{"compound": "C54 TiSi2(001)/3C-SiC(111) (Si-terminated) coincidence interface with Ta at a substitutional Ti site", "system": "most stable site, one solute atom per 0.59 nm², matched at 3:7 surface cells, rotated by 10.7°, SiC strained by 1.6% and 1%, with a the shortest axis and c the longest", "method": "DFT-r2SCAN", "remark": "an idealized interface, with no sites tried inside the SiC", "distance from the Ta solute to the nearest Si atom [Å]": 2.62, "distance from the Ta solute to the nearest Ti atom [Å]": 3.15, "QTAIM charge of the Ta solute [e]": 0.97, "Ta solute Voronoi volume [Å³]": 14.8}
{"compound": "Ta on the Co site at the CSL interface between Si-terminated CoSi2(111) and β-Si3N4(0001)", "system": "most stable site, one solute atom per 0.49 nm², matched at 4:1 surface cells, rotated by 0°, Si3N4 strained by -1.2% and -1.2%", "method": "DFT-r2SCAN", "remark": "an idealized interface, with no sites tried inside the Si3N4", "distance from the Ta solute to the nearest Si atom [Å]": 2.37, "distance from the Ta solute to the nearest Co atom [Å]": 3.24, "QTAIM charge of the Ta solute [e]": 0.79, "Ta solute Voronoi volume [Å³]": 16.2}